gas-phase DEA reaction GaHCl2 + e⁻ → GaHCl + Cl⁻
functional: r²SCAN-D4//ωB97X-D3(BJ)
remark: not checked against measurements
thermochemical threshold energy at 0 K: 0.72 eV

clean C54 TiSi2(001) surface, Pt atom (bonded to 4 C, and to 2 Si of the surface) of intact adsorbed Pt(MeCp)Me3, areal coverage of 0.64 per square nanometer
functional: r²SCAN+rVV10
remark: the thin slab distorts; the surface is metastable, as it has a lower form; partly dissociated, with a bond stretched by over 18%; at best metastable, as a reacted form is lower
shortest bond length Pt-C: 2.10 Å
longest bond length Pt-C: 2.28 Å
shortest bond length Pt-Si (to the surface): 2.41 Å
longest bond length Pt-Si (to the surface): 2.42 Å
height above the adsorbate-free surface's top heavy atom: 2.0 Å

one Mo atom on free-standing monolayer 1H-TaS2 with O in place of one S of the upper face
functional: rev-vdW-DF2
remark: not checked against measurements; from below, a trap on the path costs more to leave
barrier to pass through the sheet from where it lands (from above): 2.45 eV
barrier to pass through the sheet from where it lands (from below): 2.25 eV

thermal ALD of Ru on Ru(0001) from Ru(Me-amd)2(CO)2, then NH3, then H2, doses: 10 Pa for 2 s then 100 Pa for 10 s then 100 Pa for 10 s, with 5 s purges, Me-amd: N,N'-dimethylacetamidinate
functional: a mean-field microkinetic model on r²SCAN+rVV10//rev-vdW-DF2 (worse than guessing on published processes)
remark: this model missed its lab check; the model has no sink for the precursor's carbon, so any that stays limits growth; no growth of Ru, with solid C favoured; that may be false, as this functional puts deposition too far uphill
net Ru growth per cycle (100 °C): 0.00 atoms/nm²

α-quartz SiO2(0001) with 9.7 OH per nm², all in geminal Si(OH)2 pairs, etch step (*O)2SiF2 + HCOOH(g) → (*O)SiF2(OCHO) + *OH (HCOOH breaking the Si-O back bond), 1.44 nm² surface cell
functional: transition-state theory on rev-vdW-DF2//r²SCAN+rVV10
remark: r2SCAN+rVV10 missed its lab check on barriers
log10 of the rate of crossing the barrier in s⁻¹ (from the gas at 1 Torr, per free site, 25 °C): -21.0
log10 of the rate of crossing the barrier in s⁻¹ (from the gas at 1 Torr, per free site, 250 °C): -12.2
log10 of the rate of crossing the barrier in s⁻¹ (from the gas at 1 Torr, per free site, 600 °C): -7.5
log10 of the rate constant of crossing the barrier in s⁻¹ (from the adsorbed state, 25 °C): -19.8
log10 of the rate constant of crossing the barrier in s⁻¹ (from the adsorbed state, 250 °C): -6.5
log10 of the rate constant of crossing the barrier in s⁻¹ (from the adsorbed state, 600 °C): 0.6

amorphous Ga2O3, Ga atom (with a share of the trapped electrons; neighbours O at 1.87, 1.89 and 1.96 Å; nearest metal Ga at 2.38 Å; 2.82 Å from the defect) at interstitial H (charge -1; as a hydroxyl; nearest metals Ga at 2.4 Å, Ga at 2.4 Å, Ga at 2.8 Å, Ga at 3.0 Å and Ga at 3.3 Å)
functional: LAK ΔSCF on r²SCAN geometries
remark: not checked against measurements; a learned potential made the glass; metals trap two of the electrons, and in HSE06 such forms are almost never as stable as charge +1; includes a lasting rearrangement of the glass; without the cell's charged background, about 0.2 eV higher per unit of positive charge
core-level Ga 2p binding-energy shift (relative to its element's mean in the defect-free film): -0.34 eV

β-Si3N4(0001) (6.0 NH2/nm², 6.0 NH/nm²), Si atom (in C3H7Cl2Si; bonded to C and 2 Cl, and to N of the surface) of the adsorbed product of the step N-H* + Si(nPr)Cl3 → N-Si(nPr)Cl2* + HCl, areal coverage of 0.67 per square nanometer
functional: PBEsol ΔSCF on r²SCAN+rVV10 geometries
remark: not checked against measurements; the product may have lower forms
core-level Si 2p3/2 binding-energy shift (relative to Si bonded to C and 3 Cl in gaseous Si(nPr)Cl3): -2.58 eV

monoclinic HfO2 in P2_1/c, mode I cleavage on (100), baddeleyite-type, setting with a < b < c and β = 100°, cut at an interlayer spacing of 0.72 Å, O termination on both faces
functional: PBEsol on rescaled r²SCAN geometries
remark: not checked against measurements
relaxed work of separation (both faces together, in the 1×1 cell): 3.62 J/m²
rigid work of separation (both faces together, unrelaxed): 4.65 J/m²
peak traction (in rigid separation, estimated at r2SCAN's peak opening): 39.0 GPa

gaseous SiH3OH, 10 Pa in a N2 background of 100 Pa
functional: unimolecular rate theory on PBE0-D3(BJ)
remark: the same calculation in ωB97M-V missed its lab check on main-group rates
log10 of the total one-step unimolecular decomposition rate in s⁻¹ (100 °C): -22.6
log10 of the total one-step unimolecular decomposition rate in s⁻¹ (200 °C): -15.0
log10 of the total one-step unimolecular decomposition rate in s⁻¹ (300 °C): -10.1
log10 of the total one-step unimolecular decomposition rate in s⁻¹ (400 °C): -6.6
temperature at which the total one-step unimolecular decomposition rate reaches 0.01 s⁻¹: 610 °C

adsorbed SiH4 on a bare monoclinic ZrO2 (001) surface, intact molecule, surface coverage 0.93 nm^-2
functional: r²SCAN+rVV10
remark: not checked against measurements; the surface is metastable, as it has a lower form; at best metastable, as a reacted form is lower in r2SCAN+rVV10; a bond of the surface opens
adsorption energy (negative if bound): -1.55 eV

clean Cu(111) surface, F atom (bonded to Hf, and to Cu of the surface; one of 2 alike) of intact adsorbed HfF4, areal coverage of 1.14 per square nanometer
functional: RPBE ΔSCF on r²SCAN+rVV10 geometries
remark: its lab check passed, but had no case like this
core-level F 1s binding energy (from the Fermi level, calibrated to one measured line): 684.11 eV

Ga-P bond breaking by acid hydrolysis (H3O⁺, aqueous) in the Ga(OH)2(H2O)-PH2 cluster model of GaP, with 2 extra water molecules treated explicitly, 1 mol L⁻¹ etchant, via hydrolysis
functional: B3LYP-D4/C-PCM
remark: this method missed its lab check; the metal has fewer neighbors than in many solids, so may react far more easily than its film; the metal may hold too few waters; ωB97M-V's barriers on metals are below measured ones
Gibbs energy rise at 25 °C (between the two points that set ωB97M-V's barrier): 61.9 kJ/mol